| Compound | Space group | Case | Method | Remark | Result | observed |
|---|---|---|---|---|---|---|
| LiIrIn2 | Fm-3m, #225 | - | r2SCAN+rVV10, from the Fermi surface | - | average plasma frequency 7.18 eV | - |
| ThZr5Ge2O16 | P2, #3 | temperature: 300 | Boltzmann equation in PET-MAD, on a structure that the potential relaxed and DFT didn't | - | coherence fraction κ_C/κ_L at 300 K (MLIP, BTE) 27.82 %; τ_4ph⁻¹/τ_tot⁻¹ for heat-carrying phonons at T = 300 K (machine-learned potential, Boltzmann equation) 7.2 %; κ-weighted median phonon MFP (MLIP, BTE, 300 K) 4.4 nm; lattice contribution to the a-axis thermal conductivity at 300 K (MLFF + BTE) 3.01 W/(m K); lattice thermal conductivity κ_b at 300 K from BTE calculations with an ML potential 2.61 W/(m K); κ_L along c at 300 K (MLIP-BTE) 1.45 W/(m K) | - |
| HfZrN2 | R-3m, #166 | compare: structure | LDA against the same structure relaxed again | - | E − E_ref (LDA, ref: lower-energy structure in the trial report) 25 meV atom⁻¹ | - |
| cubic YbF2 | - | - | r²SCAN | - | theoretical density 8.22 g/cm³; cohesion energy 5.29 eV/atom; D(E_F) 0.447 per eV per atom | density 7.985 g/cm³ (cubic) |
| SbAsO3 | P21/c, #14 | - | r2SCAN+rVV10 with the gap of HSE06, with independent particles | - | film extinction coefficient at 193 nm 1.17; real part of the film's complex refractive index at 193 nm 2.26 | - |
| Sc3TcC4 | Immm, #71 | (001) facet | r²SCAN | - | specific surface energy 1.84 J/m2 | - |
| MnPtGe | Pnma, #62 | - | r²SCAN | - | theoretical density 11.04 g/cm³; energy relative to competing phases 21 meV atom⁻¹; cohesion energy 4.75 eV/atom; D(E_F) 0.29 per eV per atom | - |
| TiRuZnSi | F-43m, #216 | - | r²SCAN | - | computed smallest valence-to-conduction band separation at the same k-point 0.44 eV | - |
| Mg3P8Te3 | P21/m, #11 | - | r2SCAN+rVV10 | - | formation enthalpy -0.36 eV/atom | - |
| Hf2IrAl3 | P63/mmc, #194 | (20-21) facet | r²SCAN | - | specific surface energy 1.88 J/m2 | - |
| Si5Se6 | F-43m, #216 | - | HSE06 with spin-orbit coupling | - | computed band gap E_g 2.05 eV | - |
| CdGaSbS | Pmn21 | - | r2SCAN+rVV10 | - | net magnetic moment μ 0.00 μB per atom | - |
| Hf3Al7Si2 | I-4m2 | - | r²SCAN | - | theoretical density 6.62 g/cm³; energy relative to competing phases 22 meV atom⁻¹; cohesion energy 4.88 eV/atom; D(E_F) 0.15 per eV per atom | - |
| AuRhS2 | Pmmm | - | r²SCAN | - | B_0 108 GPa | - |
| RbAgCu2Cl4 | I222 | - | HSEsol | - | net magnetic moment μ 0.00 μB per atom | - |
| PbBO3 | R-3c, #167 | - | r²SCAN | - | theoretical density 6.89 g/cm³; energy relative to competing phases 101 meV atom⁻¹; cohesion energy 5.28 eV/atom; D(E_F) 0.49 per eV per atom | - |
| Hg2CdSeS2 | Cmc21, #36 | - | r2SCAN+rVV10 with independent particles and HSE06's gap, at long wavelengths | - | IPA birefringence Δn(0) in the static limit 0.012; long-wavelength refractive index (IPA) 2.78 | - |
| In4As3P | Pmm2, #25 | - | r2SCAN+rVV10 | - | computed smallest valence-to-conduction band separation at the same k-point 0.33 eV | - |
| Y2MnTe7 | Cmmm, #65 | - | r2SCAN+rVV10 | the magnetic order is undecided | highest magnetic moment on any atom 4.29 μ_B; magnetic polarization J 0.18 T; magnitude of the spin polarization at the Fermi level 48 %; energetic preference for ferromagnetism over the lowest-lying alternative ordering 1 meV per magnetic atom | - |
| LiAl2O4H | R-3m, #166 | - | r²SCAN | - | B_0 166 GPa | - |
| YI2 | I4/mmm, #139 | - | r2SCAN, with independent particles | - | film extinction coefficient at 193 nm 1.62; real part of the film's complex refractive index at 193 nm 2.10 | - |
| ZnCo3S4 | P3m1, #156 | - | r²SCAN | - | net magnetic moment μ 0.00 μB per atom | - |
| GdYCu2O4 | P-3m1, #164 | temperature: 300 | Boltzmann equation in r2SCAN | - | ⟨Γ/ω⟩ (phonon BTE, r2SCAN, 300 K) 2.18 %; fraction of the phonon thermal conductivity carried by interband tunneling at 300 K (r2SCAN BTE) 1.13 % | - |
| Ru2TaIn | Fm-3m | - | r2SCAN+rVV10 | - | theoretical density 13.16 g/cm³; energy relative to competing phases -100 meV atom⁻¹; cohesion energy 6.53 eV/atom | - |